Simulation summary

GaGeO3 (space group P-31m)
functional: HSE06
n-type Fermi surface complexity factor N_v*K* from HSE06: 1
effective mass m* of electrons along the axis of smallest mass from the HSE06 hybrid functional: 0.25 m_0
HSE06 conduction-band effective mass in the heavy-mass direction: 0.34 m_0
assured electron complexity factor (HSE06): 1
assured m*_DOS,e (HSE06): 0.30 m_0
minimum direct CB1–CB2 splitting near the CBM (HSE06, up to 5 eV): 3.16 eV

La2SeS2 (space group P-3m1)
functional: r2SCAN
formation energy: -2.5 eV atom⁻¹

FePO4·H2O (space group C2/c)
functional: r2SCAN+U
mass density: 3.19 g/cm3
ΔE vs. competing phases: -6 meV atom⁻¹

ZnCd3Se4 (space group P-43m)
functional: HSEsol
static ε_r: 9